Simulation summary

With a fit to the RPA's screening (on r2SCAN's bands), we obtain for Rb₂NaSbSe₄ in No. 121 a screening wavenumber of 1.15 Å⁻¹. Calculations on MgBe₂Se₃ in No. 36 with DD-RSH-CAM with spin-orbit coupling yield a calculated energy band gap of 4.8 eV. With HSE06, we obtain for Li₂CaGeO₄ in No. 121 a calculated energy band gap of 6.2 eV. Calculations on BaLa₂MgO₅ in No. 71 with r2SCAN yield an elongation of the Wulff polyhedron of 1.23, a particle flatness (Wulff model) of 1.003, a percentage of total facet area from the dominant form in the equilibrium morphology of 28 %, an average surface energy of the equilibrium crystal shape of 0.93 J m-2, an energy of formation for a particle 5 nanometres in size of -3.193 eV atom⁻¹ and a Wadell sphericity of the Wulff polyhedron of 0.92. Calculations on BeCdSn2P4 in I-4 with r2SCANh yield a calculated energy band gap of 1.7 eV. With an estimate of Ce³⁺'s light (r2SCAN+U ΔSCF and a learned potential's force constants), we obtain for Ba₃ZnB₅O₁₀(PO₄) in No. 31 an estimated Ce³⁺ Stokes shift of 0.15 eV and an est. emission FWHM per band (Ce³⁺ doublet, 300 K) of 159 meV. Calculations on Y₂AuSn in No. 38 with r2SCAN yield a net magnetization of 0.0 μ_B/atom. With r2SCAN, we obtain for the (510) surface plane of Pr₃Ni₆Si₂ in No. 229 (nonmagnetic calculation) a surface energy γ of 1.4 J m-2. Calculations on CrP₄ in No. 15 with r2SCAN yield a crystal density of 3.75 g/cm³, a cohesive energy of 3.72 eV atom⁻¹ and a density of states at the Fermi energy of 0.18 per eV per atom. Calculations on the (101) surface of tetragonal WSi2 in I4/mmm with PBEsol yield a surface energy γ of 2.4 J m-2. With r2SCAN, we obtain for Pd4B in C2/c a crystal density of 10.64 g/cm³, a decomposition energy (negative if stable) of -4 meV/atom, a cohesive energy of 4.75 eV atom⁻¹ and a density of states at the Fermi energy of 0.28 per eV per atom. Calculations on the (101) surface plane of FeNi₃Be₂ in No. 123 with r2SCAN yield a surface energy γ of 2.7 J m-2.